At the MACE-MPA-0 (machine-learned potential) level, a neutral Ga interstitial in InGaMgO4 in R3m (28-atom cell, from the pure elements) shows a defect formation energy of 4.05 eV. At the vdW-DF2 level, TaVNb2O10 in Pm (remark: doubtful: it relaxed to a cell whose proportions differ from the given one's by over 8%) shows a formation enthalpy of -2.86 eV per atom. At the GGA-PBEsol level, SnSi2Ge3 in No. 44 shows a volume of 23.5 Å³/atom. At the GGA-PBEsol level, TiTaAl6 in No. 123 shows a density of states within about 0.4 eV of the Fermi energy of 0.313 states/eV per atom. According to DFT-LDA, the (100) surface of Ga2AlSb3 in Imm2 (4.4 Å film) (remark: doubtful: it includes the strain energy of another functional's geometry) has a surface energy of 0.58 J m⁻². According to GGA-PBEsol, zinc-blende GaN(110) surface (11.1 Å thick film) has a surface energy of 1.94 J m⁻². At the PBE+D3(BJ) level, a sheet of BiAsSeTe2 in R3m (2 layers) shows a cleavage energy E_cl of 0.48 J m⁻². According to AM05, the point defect N_O (site 3 of 3) in Ta2O5 in No. 65 (20% N doping) (remark: doubtful) has a total spin moment per cell of 0.143 Bohr magnetons and a max. atomic spin moment m_s of 0.073 Bohr magnetons. At the r²SCAN level, W3MoS4Te2Se2 in Pm (remark: doubtful: it includes the strain energy of another functional's geometry) shows a formation enthalpy of -0.66 eV per atom. At the r2SCAN+SOC level, C40 HfSn2 shows a density of states within about 0.4 eV of the Fermi energy of 0.388 states/eV per atom. At the SevenNet-0 (machine-learned potential) level, a neutral Ni vacancy in pyrite-type NiAs2 in Pa-3 (24-atom cell, As-rich) shows a defect formation energy of 1.17 eV. According to rigid-ion Morse (force field), SiGe3O8 in P-4m2 has a volume of 19.8 Å³/atom. According to GGA-PBE, the point defect Sn_Bi in Bi-I (3.12% Sn doping) (remark: doubtful) has a density of states within about 0.4 eV of the Fermi energy of 0.278 states/eV per atom. At the BLYP+D3 level, an atomically thin sheet of Sb2Se3 in No. 62 (2 ML) shows a conduction band minimum below the vacuum level of 4.26 eV. As measured, Sb2Se3 (Pnma) has an electron affinity of 4.15 eV. At the PW91 level, TaNbN2(100) surface in No. 38 (13.3 Å thick film) shows a vacuum work function of 4.21 eV. At the HSE03 level, the point defect Cl_I (2-fold site) in a sheet of TeI (1 of 16 replaced) shows a VBM depth below vacuum of 5.89 eV.